Simulation summary

1. ZnSnF4 [C2/c]: r2SCAN 2p orbital population per F atom (occupied states) 5.7, centroid of the occupied F 2p PDOS (E_VBM = 0) -4.23 eV
2. Y2Au4Zn3 [Cmce]: r2SCAN 4d orbital population per Y atom (occupied states) 2.3, mean energy of the filled yttrium 4d states measured from the Fermi level -2.68 eV, 5d orbital population per Au atom (occupied states) 9.7, mean energy of the filled gold 5d states measured from the Fermi level -5.05 eV, 3d orbital population per Zn atom (occupied states) 10, mean energy of the filled zinc 3d states measured from the Fermi level -7.59 eV
3. Ba2CuUO6 [I4/m]: r2SCAN+U 5f orbital population per U atom (occupied states) 2.5, centroid of the occupied U 5f PDOS (E_VBM = 0) -2.44 eV, 2p orbital population per O atom (occupied states) 4.9, centroid of the occupied O 2p PDOS (E_VBM = 0) -2.57 eV
4. K2TiSi3O9 [R3]: r2SCAN 3p orbital population per K atom (occupied states) 6.0, centroid of the occupied K 3p PDOS (E_VBM = 0) -11.29 eV, 3d orbital population per Ti atom (occupied states) 1.9, centroid of the occupied Ti 3d PDOS (E_VBM = 0) -3.04 eV, 3p orbital population per Si atom (occupied states) 0.9, centroid of the occupied Si 3p PDOS (E_VBM = 0) -4.19 eV
5. LiTl3Pa2Se6 [C2/m]: r2SCAN+rVV10 4p orbital population per Se atom (occupied states) 4.5, centroid of the occupied Se 4p PDOS (E_VBM = 0) -2.99 eV
6. Ho3Si3O10F [P21/c]: r2SCAN 5d orbital population per Ho atom (occupied states) 1.1, centroid of the occupied Ho 5d PDOS (E_VBM = 0) -2.98 eV, 3p orbital population per Si atom (occupied states) 0.9, centroid of the occupied Si 3p PDOS (E_VBM = 0) -3.99 eV, 2p orbital population per O atom (occupied states) 5.1, centroid of the occupied O 2p PDOS (E_VBM = 0) -2.30 eV
7. Cs3IBr2 [P-3m1]: r2SCAN+rVV10 5p orbital population per Cs atom (occupied states) 6.0, centroid of the occupied Cs 5p PDOS (E_VBM = 0) -6.77 eV, 5p orbital population per I atom (occupied states) 5.8, centroid of the occupied I 5p PDOS (E_VBM = 0) -0.24 eV, 4p orbital population per Br atom (occupied states) 5.8, centroid of the occupied Br 4p PDOS (E_VBM = 0) -0.80 eV
8. Au5In4Al [P1]: r2SCAN 3p orbital population per Al atom (occupied states) 2.4, mean energy of the filled aluminum 3p states measured from the Fermi level -4.23 eV
9. Ca11Si9As16 [P1]: r2SCAN 3p orbital population per Si atom (occupied states) 2.5, 4s orbital population per As atom (occupied states) 1.7, centroid of the occupied As 4s PDOS (E_VBM = 0) -10.52 eV, 4p orbital population per As atom (occupied states) 4.3, centroid of the occupied As 4p PDOS (E_VBM = 0) -2.38 eV
10. ZnIn2O4 [Pnma]: r2SCAN 3d orbital population per Zn atom (occupied states) 9.9, centroid of the occupied Zn 3d PDOS (E_VBM = 0) -5.05 eV, 5s orbital population per In atom (occupied states) 0.6, centroid of the occupied In 5s PDOS (E_VBM = 0) -5.02 eV, 5p orbital population per In atom (occupied states) 0.7, centroid of the occupied In 5p PDOS (E_VBM = 0) -3.30 eV
11. Er2Mo2C3 [C2/m]: r2SCAN 5d orbital population per Er atom (occupied states) 2.0, 4d orbital population per Mo atom (occupied states) 5.0, mean energy of the filled molybdenum 4d states measured from the Fermi level -3.14 eV, 2p orbital population per C atom (occupied states) 3.2, mean energy of the filled carbon 2p states measured from the Fermi level -3.52 eV
12. TbTiGe [P4/nmm]: r2SCAN 5d orbital population per Tb atom (occupied states) 2.1, mean energy of the filled terbium 5d states measured from the Fermi level -1.77 eV, 3d orbital population per Ti atom (occupied states) 2.8, mean energy of the filled titanium 3d states measured from the Fermi level -1.29 eV, 4s orbital population per Ge atom (occupied states) 1.4, mean energy of the filled germanium 4s states measured from the Fermi level -8.54 eV
13. scacchite (MnCl2): r2SCAN+U+rVV10 3d orbital population per Mn atom (occupied states) 5.2, centroid of the occupied Mn 3d PDOS (E_VBM = 0) -2.81 eV, 3p orbital population per Cl atom (occupied states) 5.6, centroid of the occupied Cl 3p PDOS (E_VBM = 0) -2.61 eV
14. Ag2AuSn [I-4m2]: r2SCAN 4d orbital population per Ag atom (occupied states) 9.8, mean energy of the filled silver 4d states measured from the Fermi level -5.11 eV, 5d orbital population per Au atom (occupied states) 9.7, mean energy of the filled gold 5d states measured from the Fermi level -4.83 eV, 5s orbital population per Sn atom (occupied states) 1.7, mean energy of the filled tin 5s states measured from the Fermi level -7.43 eV
15. LaPt4Ga [Cmmm]: r2SCAN 5d orbital population per La atom (occupied states) 2.0, mean energy of the filled lanthanum 5d states measured from the Fermi level -3.41 eV, 4f orbital population per La atom (occupied states) 0.2, mean energy of the filled lanthanum 4f states measured from the Fermi level -2.39 eV, 5d orbital population per Pt atom (occupied states) 9.0, mean energy of the filled platinum 5d states measured from the Fermi level -3.36 eV
16. ScIrSn [P63/mmc]: r2SCAN 5p orbital population per Sn atom (occupied states) 2.9, mean energy of the filled tin 5p states measured from the Fermi level -3.67 eV
17. Pd4Au5Zn [P4/mmm]: r2SCAN 4d orbital population per Pd atom (occupied states) 9.4, mean energy of the filled palladium 4d states measured from the Fermi level -2.02 eV, 5d orbital population per Au atom (occupied states) 9.7, mean energy of the filled gold 5d states measured from the Fermi level -4.19 eV, 3d orbital population per Zn atom (occupied states) 10, mean energy of the filled zinc 3d states measured from the Fermi level -7.89 eV
18. Ca6Ga2O [P21/c]: r2SCAN 4s orbital population per Ga atom (occupied states) 1.6, mean energy of the filled gallium 4s states measured from the Fermi level -5.63 eV, 4p orbital population per Ga atom (occupied states) 3.7, mean energy of the filled gallium 4p states measured from the Fermi level -0.94 eV, 2p orbital population per O atom (occupied states) 5.4, mean energy of the filled oxygen 2p states measured from the Fermi level -4.90 eV
19. Mg3Pd2Ga4 [C2/m]: r2SCAN 4d orbital population per Pd atom (occupied states) 9.4, mean energy of the filled palladium 4d states measured from the Fermi level -3.83 eV, 4s orbital population per Ga atom (occupied states) 1.3, mean energy of the filled gallium 4s states measured from the Fermi level -6.71 eV, 4p orbital population per Ga atom (occupied states) 2.6, mean energy of the filled gallium 4p states measured from the Fermi level -3.40 eV
20. C2H9N4NaO3S [P-1]: r2SCAN+rVV10 2p orbital population per C atom (occupied states) 2.7, centroid of the occupied C 2p PDOS (E_VBM = 0) -5.85 eV, 2p orbital population per O atom (occupied states) 5.0, centroid of the occupied O 2p PDOS (E_VBM = 0) -4.13 eV, 2p orbital population per N atom (occupied states) 3.1, centroid of the occupied N 2p PDOS (E_VBM = 0) -4.91 eV
21. Ti3Nb3Pt2 [R32]: r2SCAN 3d orbital population per Ti atom (occupied states) 2.9, mean energy of the filled titanium 3d states measured from the Fermi level -1.56 eV, 4d orbital population per Nb atom (occupied states) 4.4, mean energy of the filled niobium 4d states measured from the Fermi level -2.02 eV, 5d orbital population per Pt atom (occupied states) 8.7, mean energy of the filled platinum 5d states measured from the Fermi level -4.29 eV
22. SrMnSn [P4/nmm]: r2SCAN 3d orbital population per Mn atom (occupied states) 5.5, centroid of the occupied Mn 3d PDOS (E_VBM = 0) -3.64 eV, 5s orbital population per Sn atom (occupied states) 1.6, centroid of the occupied Sn 5s PDOS (E_VBM = 0) -7.44 eV, 5p orbital population per Sn atom (occupied states) 4.2, centroid of the occupied Sn 5p PDOS (E_VBM = 0) -2.00 eV
23. CeWO4Br [Pc]: r2SCAN+U 5d orbital population per Ce atom (occupied states) 1.1, centroid of the occupied Ce 5d PDOS (E_VBM = 0) -4.56 eV, 4f orbital population per Ce atom (occupied states) 1.2, centroid of the occupied Ce 4f PDOS (E_VBM = 0) -0.25 eV, 5d orbital population per W atom (occupied states) 3.0, centroid of the occupied W 5d PDOS (E_VBM = 0) -6.20 eV
24. CaC8O4F4·4H2O [P21/m]: r2SCAN+rVV10 2p orbital population per F atom (occupied states) 5.3, centroid of the occupied F 2p PDOS (E_VBM = 0) -5.77 eV
25. CsLiZnS2 [I-4m2]: r2SCAN 5p orbital population per Cs atom (occupied states) 6.0, centroid of the occupied Cs 5p PDOS (E_VBM = 0) -7.77 eV, 3d orbital population per Zn atom (occupied states) 10, centroid of the occupied Zn 3d PDOS (E_VBM = 0) -5.84 eV, 3p orbital population per S atom (occupied states) 5.3, centroid of the occupied S 3p PDOS (E_VBM = 0) -1.47 eV
26. Ni15Al4Sn [P4/mmm]: r2SCAN 3d orbital population per Ni atom (occupied states) 8.9, mean energy of the filled nickel 3d states measured from the Fermi level -2.02 eV, 3p orbital population per Al atom (occupied states) 2.4, mean energy of the filled aluminum 3p states measured from the Fermi level -4.34 eV, 5s orbital population per Sn atom (occupied states) 1.5, mean energy of the filled tin 5s states measured from the Fermi level -8.58 eV
27. Rb2BiNpO6 [Fm-3m]: r2SCAN 6d orbital population per Np atom (occupied states) 1.8, centroid of the occupied Np 6d PDOS (E_VBM = 0) -3.36 eV, 5f orbital population per Np atom (occupied states) 3.5, centroid of the occupied Np 5f PDOS (E_VBM = 0) -2.32 eV, 2p orbital population per O atom (occupied states) 4.7, centroid of the occupied O 2p PDOS (E_VBM = 0) -2.23 eV
28. MgGa2SiN4 [I-42m]: r2SCAN 2p orbital population per N atom (occupied states) 4.5, centroid of the occupied N 2p PDOS (E_VBM = 0) -2.51 eV
29. Sr2Rh4Sn3Sb [P-4m2]: r2SCAN 4d orbital population per Rh atom (occupied states) 8.6, mean energy of the filled rhodium 4d states measured from the Fermi level -2.42 eV, 5s orbital population per Sn atom (occupied states) 1.5, mean energy of the filled tin 5s states measured from the Fermi level -7.85 eV, 5p orbital population per Sn atom (occupied states) 2.8, mean energy of the filled tin 5p states measured from the Fermi level -3.05 eV
30. Sc6Al2CO [Fm-3m]: r2SCAN 2p orbital population per O atom (occupied states) 5.0, mean energy of the filled oxygen 2p states measured from the Fermi level -6.90 eV
31. LuAgPb [P-62m]: r2SCAN 6s orbital population per Pb atom (occupied states) 1.5, mean energy of the filled lead 6s states measured from the Fermi level -9.58 eV, 6p orbital population per Pb atom (occupied states) 3.3, mean energy of the filled lead 6p states measured from the Fermi level -2.86 eV
32. Ta3TeI4Cl3 [P3m1]: r2SCAN+rVV10 5p orbital population per I atom (occupied states) 5.2, centroid of the occupied I 5p PDOS (E_VBM = 0) -2.90 eV, 3p orbital population per Cl atom (occupied states) 5.2, centroid of the occupied Cl 3p PDOS (E_VBM = 0) -5.19 eV